Calculated properties

[PBEsol on HSE06 geometries] w-aluminum nitride, vacancy–B complex (Vac_Al–B_Al), charge -1, spin 1, about C1 symmetry, nucleus: Al with 4 N at 1.87 to 1.95 Å, 1.95 Å from the atom with the most spin: atomic spin population (Voronoi partitioning) = 0.004 electrons
[HSE06] HfSiO4 (hafnium orthosilicate) (space group #141), vacancy–Ti complex (Vac_O–Ti_Hf), charge -1, spin 1/2, about Cs symmetry, nucleus: Ti with 7 O at 2.11 to 2.27 Å, part of the defect and with the most spin: atomic spin population (Voronoi partitioning) = 0.951 electrons, integrated s spin density inside the atomic PAW sphere = 0.005 electrons, N_p↑ − N_p↓ in the atom's PAW sphere = 0.006 electrons, d-projected spin magnetization within the atom's PAW sphere = 0.905 electrons
[PBEsol on HSE06 geometries] HfO2 (hafnium dioxide) (space group #29), vacancy–Zr complex (Vac_O–Zr_Hf), charge +1, spin 1/2, on the O site with 3 Hf at a mean 2.10 Å, about C1 symmetry, nucleus: Hf with 7 O at 2.04 to 2.26 Å, 6.43 Å from the atom with the most spin (remark: the electron may be partly the host's own): atomic spin population (Voronoi partitioning) = 0.006 electrons
[HSE06] diamond cubic silicon (space group #227), Sn–Pt complex (Sn_Si–Pt_Si), charge -1, spin 1/2, about C1 symmetry, nucleus: Si with 4 Si at 2.36 Å, 5.9 Å from the atom with the most spin, mean of 2 alike (remark: sensitive to the k-mesh): atomic spin population (Voronoi partitioning) = 0.032 electrons, integrated s spin density inside the atomic PAW sphere = 0.004 electrons, N_p↑ − N_p↓ in the atom's PAW sphere = 0.011 electrons, d-projected spin magnetization within the atom's PAW sphere = 0.001 electrons
[r2SCAN on HSE06 geometries] rutile stannic oxide, Zn–Ga complex (Zn_Sn–Ga_Sn), charge -2, spin 1/2, about Cs symmetry, nucleus: Sn with 6 O at 2.05 to 2.09 Å, 3.63 Å from the atom with the most spin: atomic spin population (Voronoi partitioning) = -0.001 electrons
[DD-PBE0 on HSE06 geometries] wurtzite GaN (space group P63mc), Mn on Ga's site next to interstitial Li, charge +1, spin 2, about C1 symmetry, nucleus: Ga with 4 N at 1.93 to 1.96 Å, 3.01 Å from the atom with the most spin: atomic spin population (Voronoi partitioning) = 0.009 electrons
[PBEsol on HSE06 geometries] zinc-blende gallium(III) phosphide, Os at the Ga position (Os_Ga), charge 0, spin 1/2, about C3v symmetry, nucleus: P with 4 Ga at 2.36 Å, 6.0 Å from the atom with the most spin, mean of 3 alike: atomic spin population (Voronoi partitioning) = 0.021 electrons
[DD-PBE0 on HSE06 geometries] cubic yttrium(III) oxide, Hf–Hf complex (Hf_Y–Hf_Y), charge -1, spin 1/2, on the Y site with 6 O at a mean 2.28 Å and the Y site with 6 O at a mean 2.28 Å, about C1 symmetry, nucleus: Y with 6 O at 2.28 to 2.36 Å, 3.84 Å from the atom with the most spin: atomic spin population (Voronoi partitioning) = 0.131 electrons
[DD-PBE0 on HSE06 geometries] beta-silicon nitride (space group #176), Si–B complex (Si_N–B_Si), charge +1, spin 1/2, on the N site with 3 Si at a mean 1.73 Å, about C1 symmetry, nucleus: Si with 3 N at 1.71 to 1.72 Å and 1 Si at 2.21 Å, 2.21 Å from the atom with the most spin: atomic spin population (Voronoi partitioning) = 0.030 electrons
[r2SCAN on HSE06 geometries] 4H-SiC (space group P63mc), P on C's site next to vanadium (V, which isn't a vacancy) on Si's site, 4H polytype, charge +1, spin 1/2, on the quasi-cubic site of C and the quasi-cubic site of Si, about Cs symmetry, nucleus: C with 3 Si at 1.86 Å and 1 V at 1.96 Å, 1.96 Å from the atom with the most spin, mean of 2 alike: atomic spin population (Voronoi partitioning) = 0.012 electrons
[r2SCAN on HSE06 geometries] germanium-I, Ag on a lattice site (Ag_Ge), at the measured lattice, charge -2, spin 1/2, about Cs symmetry, nucleus: Ge with 4 Ge at 2.45 to 2.46 Å, 6.09 Å from the atom with the most spin, mean of 2 alike (remark: probably depends on the cell's size; sensitive to the k-mesh): atomic spin population (Voronoi partitioning) = 0.033 electrons
[r2SCAN on HSE06 geometries] MgO (space group Fm-3m), Ti on Mg's site next to a vacancy of O, charge 0, spin 1, about C4v symmetry, nucleus: Ti with 5 O at 2.14 to 2.27 Å, part of the defect and with the most spin: atomic spin population (Voronoi partitioning) = 1.632 electrons
[r2SCAN on HSE06 geometries] ordered Hf0.5Zr0.5O2 (space group #7), Ta–Sr complex (Ta_Hf–Sr_Hf), polar orthorhombic phase, Hf and Zr in alternate (001) planes, charge -2, spin 1/2, about C1 symmetry, nucleus: Zr with 7 O at 2.07 to 2.23 Å, 3.44 Å from the atom with the most spin: atomic spin population (Voronoi partitioning) = 0.018 electrons
[PBEsol on HSE06 geometries] low quartz (silicon dioxide), Ga–As complex (Ga_Si–As_Si), charge +1, spin 1/2, about C1 symmetry, nucleus: Si with 4 O at 1.60 to 1.63 Å, 3.85 Å from the atom with the most spin (remark: HSE06, which gave the structure, may spread the hole too far): atomic spin population (Voronoi partitioning) = 0.000 electrons
[r2SCAN on HSE06 geometries] zinc-blende Si0.5Ge0.5, Nb at the Si position (Nb_Si), an ordered alloy, charge -1, spin 1, about Td symmetry, nucleus: Nb with 4 Ge at 2.53 Å, part of the defect and with the most spin: atomic spin population (Voronoi partitioning) = 1.507 electrons
[HSE06] zinc-blende indium(III) phosphide (space group #216), In-on-P antisite (In_P), charge -1, spin 1/2, about Cs symmetry, nucleus: In with 4 In at 2.63 to 2.79 Å, part of the defect and with the most spin: atomic spin population (Voronoi partitioning) = 0.277 electrons, integrated s spin density inside the atomic PAW sphere = 0.005 electrons, N_p↑ − N_p↓ in the atom's PAW sphere = 0.268 electrons, d-projected spin magnetization within the atom's PAW sphere = 0.012 electrons
[HSE06] baddeleyite (zirconium oxide), N–N complex (N_O–N_O), charge -1, spin 1/2, on the O site with 4 Zr at a mean 2.21 Å and the O site with 4 Zr at a mean 2.21 Å, about Ci symmetry, nucleus: Zr with 5 O at 2.07 to 2.30 Å and 2 N at 2.12 to 2.26 Å, 2.12 Å from the atom with the most spin, mean of 2 alike (remark: this charge is never the stable one): atomic spin population (Voronoi partitioning) = 0.000 electrons, integrated s spin density inside the atomic PAW sphere = -0.002 electrons, N_p↑ − N_p↓ in the atom's PAW sphere = 0.001 electrons, d-projected spin magnetization within the atom's PAW sphere = -0.002 electrons, atomic f spin population ρ_f (PAW sphere) = 0.001 electrons
[r2SCAN on HSE06 geometries] hexagonal lanthanum(III) oxide, Si at the La position (Si_La), charge 0, spin 1/2, about Cs symmetry, nucleus: La with 7 O at 2.33 to 2.76 Å, 3.86 Å from the atom with the most spin, mean of 2 alike (remark: this charge is never the stable one; probably depends on the cell's size): atomic spin population (Voronoi partitioning) = 0.007 electrons
[r2SCAN on HSE06 geometries] C (carbon) (space group #227), Si–Mg complex (Si_C–Mg_C), charge +1, spin 1/2, about Cs symmetry, nucleus: C with 3 C at 1.47 to 1.62 Å and 1 Mg at 1.85 Å, with the most spin (remark: probably depends on the cell's size): atomic spin population (Voronoi partitioning) = 0.199 electrons